{"compound": "amorphous In-Ga oxide (In:Ga = 1:5)", "system": "O atom (bonded to 1 In and 2 Ga; 3.10 Å from the defect) at interstitial H (charge -1; as a hydroxyl; nearest metals Ga at 2.2 Å, Ga at 2.4 Å, In at 2.7 Å, In at 3.0 Å and Ga at 3.2 Å)", "method": "HSE06 on r²SCAN geometries", "remark": "such values missed their lab check; a learned potential made the glass; metals trap two of the electrons, and in HSE06 such forms are almost never as stable as charge +1; includes a lasting rearrangement of the glass", "nuclear quadrupole coupling constant C_Q of ¹⁷O [MHz]": 6.12}
{"compound": "amorphous In-Ga oxide (In:Ga = 3:1)", "system": "O atom (of a hydroxyl; neighbours Ga at 1.91 Å (which has 4 O), In at 2.23 Å (6 O); H at 0.995 Å; 1.0 Å from the defect) at interstitial H (charge -1; as a hydroxyl; nearest metals Ga at 2.3 Å, In at 2.7 Å, In at 2.8 Å, In at 2.9 Å and In at 3.1 Å)", "method": "r²SCAN", "remark": "such values missed their lab check; a learned potential made the glass; metals trap two of the electrons, and in HSE06 such forms are almost never as stable as charge +1; includes a lasting rearrangement of the glass; the sign means little, as η is near 1", "nuclear quadrupole coupling constant C_Q of ¹⁷O [MHz]": -3.32, "EFG tensor asymmetry": 0.93}
{"compound": "amorphous In-Zn oxide (In:Zn = 1:1)", "system": "O atom (bonded to 1 In and 3 Zn; to 1 In and 2 Zn without the defect; 3.36 Å from the defect) at an O vacancy with one H 3.6 Å away (charge -1; as H on metal; the missing O was bonded to 1 In and 3 Zn; the metals nearest to the vacant site are In at 2.0 Å, Zn at 2.1 Å, In at 2.4 Å, In at 2.6 Å and Zn at 3.1 Å)", "method": "r²SCAN", "remark": "such values missed their lab check; a learned potential made the glass; it may ionize in a larger cell; metals trap two of the electrons, and in HSE06 such forms are almost never as stable as charge +1; the sign means little, as η is near 1", "nuclear quadrupole coupling constant C_Q of ¹⁷O [MHz]": 2.85, "EFG tensor asymmetry": 0.90}
{"compound": "non-crystalline Ga-Zn oxide of metal composition Ga:Zn = 1:1", "system": "O atom (bonded to 3 Ga and 1 Zn at 1.85 to 2.25 Å), pristine structure from quench run 4", "method": "HSE06 on r²SCAN geometries", "remark": "such values missed their lab check; a learned potential made the glass", "nuclear quadrupole coupling constant C_Q of ¹⁷O [MHz]": 3.85}
{"compound": "amorphous In-Ga-Zn oxide (In:Ga:Zn = 1:2:1)", "system": "O atom (bonded to 2 In and 1 Ga; 3.45 Å from the defect) at an O vacancy with two H 2.2 and 4.7 Å away (charge +2; as one H on metal and a hydroxyl; the missing O was bonded to 2 In, 1 Ga and 1 Zn; the metals nearest to the vacant site are Zn at 2.0 Å, Ga at 2.1 Å, In at 2.5 Å, In at 2.9 Å and Ga at 3.2 Å)", "method": "r²SCAN", "remark": "such values missed their lab check; a learned potential made the glass", "nuclear quadrupole coupling constant C_Q of ¹⁷O [MHz]": 4.91, "EFG tensor asymmetry": 0.17}
{"compound": "amorphous In-Ga-Zn-O (In:Ga:Zn = 10:1:1)", "system": "O atom (bonded to 4 In at 2.13 to 2.28 Å) (the higher in coupling of 2 such), pristine structure from quench run 6", "method": "HSE06 on r²SCAN geometries", "remark": "such values missed their lab check; a learned potential made the glass", "nuclear quadrupole coupling constant C_Q of ¹⁷O [MHz]": 1.54}
{"compound": "amorphous In-Ga-Zn oxide (In:Ga:Zn = 4:1:1)", "system": "O atom (bonded to 2 In and 1 Ga; to 3 In and 1 Ga without the defect; 3.39 Å from the defect) at an O vacancy with one H 4.0 Å away (charge -1; as H on metal; the missing O was bonded to 4 In; the metals nearest to the vacant site are In at 1.7 Å, In at 1.9 Å, In at 2.0 Å, Zn at 3.7 Å and Ga at 3.8 Å)", "method": "LAK on r²SCAN geometries", "remark": "such values missed their lab check; a learned potential made the glass; metals trap two of the electrons, and in HSE06 such forms are almost never as stable as charge +1; the sign means little, as η is near 1", "nuclear quadrupole coupling constant C_Q of ¹⁷O [MHz]": -3.51}
{"compound": "non-crystalline Ga-Zn oxide of metal composition Ga:Zn = 2:1", "system": "O atom (bonded to 2 Ga and 1 Zn; 3.88 Å from the defect) at an O vacancy (charge 0; the missing O was bonded to 2 Ga and 1 Zn; nearest metals Ga at 1.4 Å, Ga at 1.5 Å, Zn at 2.1 Å, Zn at 3.1 Å and Ga at 3.1 Å)", "method": "HSE06 on r²SCAN geometries", "remark": "such values missed their lab check; a learned potential made the glass", "nuclear quadrupole coupling constant C_Q of ¹⁷O [MHz]": 5.04}
{"compound": "amorphous In-Ga-Zn-O (In:Ga:Zn = 2:1:2)", "system": "O atom (bonded to 3 In and 1 Zn at 1.98 to 2.24 Å), pristine structure from quench run 6", "method": "HSE06 on r²SCAN geometries", "remark": "such values missed their lab check; a learned potential made the glass", "nuclear quadrupole coupling constant C_Q of ¹⁷O [MHz]": 1.46}
{"compound": "non-crystalline In-Zn oxide of metal composition In:Zn = 1:5", "system": "O atom (bonded to 1 In and 3 Zn; 3.21 Å from the defect) at an O vacancy (charge +2; the missing O was bonded to 4 Zn; nearest metals Zn at 1.7 Å, Zn at 2.4 Å, Zn at 2.7 Å, Zn at 2.9 Å and In at 3.1 Å)", "method": "r²SCAN", "remark": "such values missed their lab check; a learned potential made the glass; includes a lasting rearrangement of the glass", "nuclear quadrupole coupling constant C_Q of ¹⁷O [MHz]": 2.54, "EFG tensor asymmetry": 0.67}
{"compound": "amorphous In-Ga-Zn-O (In:Ga:Zn = 1:3:6)", "system": "O atom (bonded to 1 Ga and 2 Zn; 2.81 Å from the defect) at interstitial H (charge -1; as H on metal; nearest metals Zn at 1.6 Å, Zn at 1.8 Å, Ga at 2.5 Å, Zn at 3.1 Å and Zn at 3.3 Å)", "method": "LAK on r²SCAN geometries", "remark": "such values missed their lab check; a learned potential made the glass; usually not the lowest form at this charge", "nuclear quadrupole coupling constant C_Q of ¹⁷O [MHz]": -4.95}
{"compound": "non-crystalline Ga-Zn oxide of metal composition Ga:Zn = 1:2", "system": "O atom (bonded to 1 Ga and 2 Zn; 3.38 Å from the defect) at interstitial H (charge -1; as H on metal; nearest metals Zn at 1.7 Å, Zn at 1.7 Å, Zn at 2.6 Å, Ga at 2.7 Å and Zn at 2.7 Å)", "method": "r²SCAN", "remark": "such values missed their lab check; a learned potential made the glass; usually not the lowest form at this charge", "nuclear quadrupole coupling constant C_Q of ¹⁷O [MHz]": 4.93, "EFG tensor asymmetry": 0.51}
{"compound": "amorphous In-Ga-Zn-O (In:Ga:Zn = 3:1:2)", "system": "O atom (bonded to 3 In; 3.93 Å from the defect) at interstitial H (charge -1; as H on metal; nearest metals Zn at 1.7 Å, In at 1.9 Å, In at 2.2 Å, In at 2.8 Å and In at 3.2 Å)", "method": "LAK on r²SCAN geometries", "remark": "such values missed their lab check; a learned potential made the glass; usually not the lowest form at this charge", "nuclear quadrupole coupling constant C_Q of ¹⁷O [MHz]": 4.07}
{"compound": "In₂O₃ with an amorphous structure", "system": "O atom (bonded to 4 In; to 3 In without the defect; 3.74 Å from the defect) at interstitial H (charge +1; as a hydroxyl; nearest metals In at 2.4 Å, In at 2.6 Å, In at 2.7 Å, In at 2.9 Å and In at 3.0 Å)", "method": "LAK on r²SCAN geometries", "remark": "such values missed their lab check; a learned potential made the glass", "nuclear quadrupole coupling constant C_Q of ¹⁷O [MHz]": -3.56}
{"compound": "amorphous In-Zn oxide (In:Zn = 2:1)", "system": "O atom (bonded to 3 In; to 3 In and 1 Zn without the defect; 2.67 Å from the defect) at an O vacancy holding two H (charge 0; as two H on metals; the missing O was bonded to 4 In; nearest metals In at 2.1 Å, In at 2.3 Å, In at 2.4 Å, In at 2.8 Å and Zn at 3.7 Å)", "method": "HSE06 on r²SCAN geometries", "remark": "such values missed their lab check; a learned potential made the glass", "nuclear quadrupole coupling constant C_Q of ¹⁷O [MHz]": 5.08}
{"compound": "amorphous In-Ga-Zn-O (In:Ga:Zn = 5:1:3)", "system": "O atom (bonded to 3 In and 1 Zn; 2.66 Å from the defect) at interstitial H (charge -1; as a hydroxyl; nearest metals Zn at 2.5 Å, Zn at 2.8 Å, In at 2.8 Å, In at 2.8 Å and Zn at 2.8 Å)", "method": "HSE06 on r²SCAN geometries", "remark": "such values missed their lab check; a learned potential made the glass; it may ionize in a larger cell; metals trap two of the electrons, and in HSE06 such forms are almost never as stable as charge +1; includes a lasting rearrangement of the glass", "nuclear quadrupole coupling constant C_Q of ¹⁷O [MHz]": 3.50}
{"compound": "non-crystalline In-Ga oxide of metal composition In:Ga = 1:2", "system": "O atom (bonded to 1 In and 2 Ga; 3.73 Å from the defect) at an O vacancy (charge 0; the missing O was bonded to 2 In and 2 Ga; nearest metals Ga at 1.5 Å, In at 1.8 Å, In at 2.2 Å, Ga at 2.5 Å and Ga at 3.7 Å)", "method": "LAK on r²SCAN geometries", "remark": "such values missed their lab check; a learned potential made the glass", "nuclear quadrupole coupling constant C_Q of ¹⁷O [MHz]": 4.99}
{"compound": "amorphous In-Ga-Zn oxide (In:Ga:Zn = 2:3:1)", "system": "O atom (bonded to 2 In and 1 Ga at 1.86 to 2.20 Å), defect-free, quenched sample 4", "method": "r²SCAN", "remark": "such values missed their lab check; a learned potential made the glass", "nuclear quadrupole coupling constant C_Q of ¹⁷O [MHz]": 5.08, "EFG tensor asymmetry": 0.25}
{"compound": "amorphous In-Ga-Zn-O (In:Ga:Zn = 1:4:1)", "system": "O atom (bonded to 1 In and 2 Ga; 3.25 Å from the defect) at an O vacancy (charge +2; the missing O was bonded to 2 In and 1 Ga; nearest metals In at 2.3 Å, Ga at 2.7 Å, In at 2.8 Å, Ga at 3.1 Å and Ga at 3.3 Å)", "method": "r²SCAN", "remark": "such values missed their lab check; a learned potential made the glass", "nuclear quadrupole coupling constant C_Q of ¹⁷O [MHz]": 5.20, "EFG tensor asymmetry": 0.36}
{"compound": "amorphous In-Ga-Zn-O (In:Ga:Zn = 3:2:1)", "system": "O atom (bonded to 3 In and 1 Ga at 1.94 to 2.31 Å), pristine structure from quench run 4", "method": "HSE06 on r²SCAN geometries", "remark": "such values missed their lab check; a learned potential made the glass; the sign means little, as η is near 1", "nuclear quadrupole coupling constant C_Q of ¹⁷O [MHz]": 1.62}
{"compound": "amorphous In-Zn oxide (In:Zn = 1:3)", "system": "O atom (bonded to 4 Zn at 1.88 to 2.00 Å), defect-free, quenched sample 6", "method": "r²SCAN", "remark": "such values missed their lab check; a learned potential made the glass", "nuclear quadrupole coupling constant C_Q of ¹⁷O [MHz]": 1.64, "EFG tensor asymmetry": 0.20}
{"compound": "amorphous In-Ga-Zn oxide (In:Ga:Zn = 2:1:3)", "system": "O atom (bonded to 3 In and 1 Zn; 2.82 Å from the defect) at an O vacancy (charge 0; the missing O was bonded to 2 In, 1 Ga and 1 Zn; nearest metals In at 1.7 Å, Zn at 1.9 Å, Ga at 2.1 Å, In at 2.7 Å and Zn at 3.7 Å)", "method": "HSE06 on r²SCAN geometries", "remark": "such values missed their lab check; a learned potential made the glass", "nuclear quadrupole coupling constant C_Q of ¹⁷O [MHz]": 5.12}
{"compound": "Ga₂O₃ with an amorphous structure", "system": "O atom (bonded to 2 Ga at 1.76 to 1.78 Å), pristine structure from quench run 5", "method": "r²SCAN", "remark": "such values missed their lab check; a learned potential made the glass", "nuclear quadrupole coupling constant C_Q of ¹⁷O [MHz]": -6.25, "EFG tensor asymmetry": 0.32}
{"compound": "non-crystalline In-Ga oxide of metal composition In:Ga = 1:1", "system": "O atom (bonded to 2 In and 1 Ga; 3.73 Å from the defect) at an O vacancy holding two H (charge +2; as one H on metal and a hydroxyl; the missing O was bonded to 2 In and 1 Ga; nearest metals Ga at 1.8 Å, In at 2.3 Å, In at 2.9 Å, In at 3.7 Å and Ga at 3.7 Å)", "method": "LAK on r²SCAN geometries", "remark": "such values missed their lab check; a learned potential made the glass", "nuclear quadrupole coupling constant C_Q of ¹⁷O [MHz]": 4.49}
{"compound": "non-crystalline In-Ga oxide of metal composition In:Ga = 2:1", "system": "O atom (bonded to 2 In and 1 Ga; 3.49 Å from the defect) at an O vacancy holding one H (charge -1; as H on metal; the missing O was bonded to 4 In; nearest metals In at 2.0 Å, In at 2.2 Å, In at 2.4 Å, In at 2.6 Å and Ga at 3.4 Å)", "method": "LAK on r²SCAN geometries", "remark": "such values missed their lab check; a learned potential made the glass; it may ionize in a larger cell; metals trap two of the electrons, and in HSE06 such forms are almost never as stable as charge +1; includes a lasting rearrangement of the glass", "nuclear quadrupole coupling constant C_Q of ¹⁷O [MHz]": 3.18}
{"compound": "amorphous In-Ga-Zn-O (In:Ga:Zn = 1:3:2)", "system": "O atom (bonded to 1 In and 2 Zn; 2.85 Å from the defect) at an O vacancy (charge 0; the missing O was bonded to 2 In, 1 Ga and 1 Zn; nearest metals In at 1.8 Å, Zn at 1.9 Å, In at 2.3 Å, Zn at 3.2 Å and Ga at 3.2 Å)", "method": "HSE06 on r²SCAN geometries", "remark": "such values missed their lab check; a learned potential made the glass; includes a lasting rearrangement of the glass", "nuclear quadrupole coupling constant C_Q of ¹⁷O [MHz]": 4.38}
{"compound": "non-crystalline Ga-Zn oxide of metal composition Ga:Zn = 5:1", "system": "O atom (bonded to 2 Ga and 1 Zn; 3.27 Å from the defect) at an O vacancy holding two H (charge +2; as one H on metal and a hydroxyl; the missing O was bonded to 3 Ga; nearest metals Ga at 1.8 Å, Ga at 1.8 Å, Ga at 2.5 Å, Ga at 3.3 Å and Ga at 3.4 Å)", "method": "r²SCAN", "remark": "such values missed their lab check; a learned potential made the glass; the sign means little, as η is near 1", "nuclear quadrupole coupling constant C_Q of ¹⁷O [MHz]": -3.67, "EFG tensor asymmetry": 0.98}
{"compound": "amorphous In-Ga-Zn oxide (In:Ga:Zn = 5:1:6)", "system": "O atom (bonded to 2 In and 1 Zn at 1.94 to 2.22 Å), defect-free, quenched sample 7", "method": "r²SCAN", "remark": "such values missed their lab check; a learned potential made the glass; the sign means little, as η is near 1", "nuclear quadrupole coupling constant C_Q of ¹⁷O [MHz]": 2.52, "EFG tensor asymmetry": 0.96}
{"compound": "non-crystalline In-Zn oxide of metal composition In:Zn = 5:1", "system": "O atom (bonded to 3 In and 1 Zn at 2.05 to 2.34 Å), pristine structure from quench run 5", "method": "HSE06 on r²SCAN geometries", "remark": "such values missed their lab check; a learned potential made the glass", "nuclear quadrupole coupling constant C_Q of ¹⁷O [MHz]": 3.66}
{"compound": "amorphous In-Ga-Zn-O (In:Ga:Zn = 3:1:1)", "system": "O atom (bonded to 2 In and 2 Zn; 3.08 Å from the defect) at an O vacancy holding one H (charge -1; as H on metal; the missing O was bonded to 2 In and 2 Zn; nearest metals Zn at 1.7 Å, In at 2.2 Å, Zn at 2.3 Å, In at 2.6 Å and Zn at 3.7 Å)", "method": "r²SCAN", "remark": "such values missed their lab check; a learned potential made the glass; it may ionize in a larger cell; metals trap two of the electrons, and in HSE06 such forms are almost never as stable as charge +1", "nuclear quadrupole coupling constant C_Q of ¹⁷O [MHz]": 3.52, "EFG tensor asymmetry": 0.78}
{"compound": "InGaZnO₄ with an amorphous structure", "system": "O atom (bonded to 2 Ga and 1 Zn; 2.83 Å from the defect) at interstitial H (charge -1; as H on metal; nearest metals Ga at 1.7 Å, Zn at 1.7 Å, Zn at 2.7 Å, Ga at 3.3 Å and Ga at 3.3 Å)", "method": "HSE06 on r²SCAN geometries", "remark": "such values missed their lab check; a learned potential made the glass; usually not the lowest form at this charge; includes a lasting rearrangement of the glass", "nuclear quadrupole coupling constant C_Q of ¹⁷O [MHz]": 6.12}
{"compound": "non-crystalline Ga-Zn oxide of metal composition Ga:Zn = 1:5", "system": "O atom (bonded to 2 Ga and 1 Zn at 1.83 to 2.07 Å), pristine structure from quench run 7", "method": "HSE06 on r²SCAN geometries", "remark": "such values missed their lab check; a learned potential made the glass", "nuclear quadrupole coupling constant C_Q of ¹⁷O [MHz]": 5.62}